Within SCAN, ZrGeO4 in I41/amd is found to have an E_f of -2.83 eV per atom.
tetragonal SrMg₂Sn₂ intermetallic in No. 129 was studied in HISS, where its N(E) within ~0.4 eV of EF equals 0.180 states/eV per atom.